First-principles data

When a neutral zinc-on-chromium antisite defect in rhombohedral BaZnCr2O8 (No. 148) (cell size N_atoms = 36) is calculated with HSE06 (remark: doubtful: a label or description may not fit the structure that was computed), the average outward displacement of the defect's nearest neighbors is 0.191 angstrom. When a (1 0 0) slab of orthorhombic Co3Si (No. 63) (9.3 Å thick) is calculated with r²SCAN+rVV10, the net spin moment is 1.0 μB per atom. We ran N12-SX on a vanadium-for-antimony substitution in rhombohedral Sb2Se2Te (No. 166) (1 out of 14) and found that its total spin moment ms of the cell is 2 μB and its maximum atom-resolved spin moment is 1.962 μB. We ran HSE06 on a rhodium-for-iridium substitution in hexagonal W2Ir3Co3 (No. 187) (16.7% Rh-doped) and found that its electronic density of states near the Fermi level (within about 0.4 eV) is 0.309 states/eV per atom, its spin polarization near EF is -10.51 %, its total spin moment ms of the cell is 8.193 μB and its maximum atom-resolved spin moment is 1.768 μB. We ran r²SCAN+rVV10 on a (10-10) slab of rhombohedral Mg4NiAu2 (No. 166) (5.2 Å thick) and found that its surface energy per unit area is 1.3 J m⁻². We ran HSE06 on a (1 1 0) slab of tetragonal TaCu2Al (No. 123) (4.0 Å thick) and found that its E_vac − EF is 4.3 eV. We ran r2SCAN on a neutral zinc monovacancy (site 2 of 4) in trigonal AgZn7Ga4 (No. 164) (cell size N_atoms = 48) and found that its average outward displacement of the defect's nearest neighbors is -0.049 angstrom and its maximum change in position of a host atom is 0.136 angstrom. When a neutral tellurium-on-selenium antisite defect (site 1 of 3) in monoclinic Hf3S2Se3Te (No. 8) (27-atom supercell, referenced to the pure elements) is calculated with MACE-MPA-0+D3(BJ) (machine-learned potential), the defect formation enthalpy ΔHf is 0.9 eV. We ran WC on a (0 1 0) slab of monoclinic zirconium germanate (ZrGeO4) (No. 14) (7.0 Å thick) (remark: doubtful: it includes the strain energy of another functional's geometry) and found that its surface energy per unit area is 1.2 J m⁻². When tetragonal SrPd2ZnAl (No. 119) is calculated with r2SCAN, the heat of formation is -0.7 eV per atom. We ran r2SCAN on an iridium-for-rhodium substitution (11-fold site) in tetragonal NbRh5Si (No. 123) (1 out of 20) and found that its electronic density of states near the Fermi level (within about 0.4 eV) is 0.670 states/eV per atom. We ran PBEsol on neutral interstitial boron in tetragonal dicobalt germanide (Co2Ge) (No. 129) (cell size N_atoms = 24) and found that its electronic density of states near the Fermi level (within about 0.4 eV) is 1.055 states/eV per atom, its spin polarization near EF is -31.63 %, its total spin moment ms of the cell is 9.776 μB and its maximum atom-resolved spin moment is 1.223 μB. We ran SevenNet-0 (machine-learned potential) on a neutral In-on-Ag antisite in AgInGa2 (P4/mmm) (32-atom cell, from the pure elements) and found that its defect formation enthalpy ΔHf is 0.3 eV. When a (1 0 0) slab of monoclinic Pd8Al2Sb (No. 12) (13.2 Å thick) is calculated with HSE03, the calculated E_gap is 0.0 eV. We ran r²SCAN+D3(BJ) on a (11-20) slab of hexagonal SrMgGa4 (No. 187) (4.4 Å thick) (remark: doubtful) and found that its electronic density of states near the Fermi level (within about 0.2 eV) is 0.563 states/eV per atom. We ran WC on Os substituting for Ru in RuSn2 (I4/mcm) (12.5% Os) and found that its electronic density of states near the Fermi level (within about 0.4 eV) is 0.673 states/eV per atom. We ran PBEsol on L21 FeCo2Ge (remark: doubtful) and found that its spin polarization near EF is -66.44 %. When a (0 0 1) slab of tetragonal ScNbGe (No. 129) (14.8 Å thick) is calculated with r2SCAN, the E_vac − EF is 2.6 eV. When HPN2 (P212121) is calculated with PBEsol, the heat of formation is -0.5 eV per atom. We ran PET-OMAD-S (machine-learned potential) on a (0 1 0) slab of orthorhombic BaCu2Te2 (No. 62) (6.6 Å thick) and found that its surface energy per unit area is 0.5 J m⁻². When Cu3NiTe4 (P-43m) is calculated with PBEsol, the V/N is 22 Å³ per atom. When a bismuth-for-selenium substitution (site 3 of 4) in trigonal NbSn4S6Se4 (No. 156) (1 out of 12) is calculated with rev-vdW-DF2 (remark: doubtful: the cells may differ in a second way, such as a distortion that only some of them made, so their differences needn't come from the stated change), the electronic density of states near the Fermi level (within about 0.4 eV) is 0.213 states/eV per atom. When monoclinic Ni2Fe2Co3 (No. 8) is calculated with SevenNet-l3i5 (machine-learned potential), the V/N is 11 Å³ per atom. We ran r2SCAN on Co substituting for Si in ilmenite-type ZnSiO3 (R-3) (1 in 14) (remark: doubtful: the run may have ended in a false, metastable or unconverged electronic or spin state) and found that its total spin moment ms of the cell is 5 μB and its maximum atom-resolved spin moment is 3.196 μB. We ran MS0 on triclinic Sn2Si5C4Ge3 (No. 1) and found that its electronic density of states near the Fermi level (within about 0.4 eV) is 0.106 states/eV per atom. We ran HSE06 on a gallium-for-boron substitution in orthorhombic Pt3B (No. 17) (1 out of 8) and found that its electronic density of states near the Fermi level (within about 0.4 eV) is 0.363 states/eV per atom. When a neutral cobalt monovacancy in rhombohedral Hf2MnCo3 (No. 166) (cell size N_atoms = 24) is calculated with r2SCAN, the electronic density of states near the Fermi level (within about 0.4 eV) is 0.796 states/eV per atom, the spin polarization near EF is -29.69 %, the total spin moment ms of the cell is 20.41 μB and the maximum atom-resolved spin moment is 3.045 μB. When a (11-20) slab of rhombohedral BaRh2Sb (No. 166) (4.5 Å thick) is calculated with r2SCAN, the average nearest-neighbor distance is 2.738 angstrom, the z_max − z_min of the slab's atomic positions is 2.360 angstrom and the shortest interatomic distance is 2.588 angstrom. We ran r²SCAN+D4 on an arsenic-for-selenium substitution (site 5 of 5) in trigonal Mg3Cd3Se5Te (No. 156) (1 out of 20) and found that its ΔE_sub is 3.0 eV. We ran r2SCAN on a neutral niobium-on-titanium antisite defect in cubic TiNbMo2 (No. 216) (cell size N_atoms = 32) and found that its average outward displacement of the defect's nearest neighbors is -0.004 angstrom and its maximum change in position of a host atom is 0.030 angstrom. When a (0 1 0) slab of orthorhombic Y6Au5Sn (No. 65) (15.2 Å thick) is calculated with r2SCAN, the electronic density of states near the Fermi level (within about 0.2 eV) is 0.527 states/eV per atom. We ran PET-OMat-S (machine-learned potential) on Zn substituting for Hg in Hg2As3Br (C2/c) (1 in 12) and found that its ΔE_sub is -0.4 eV.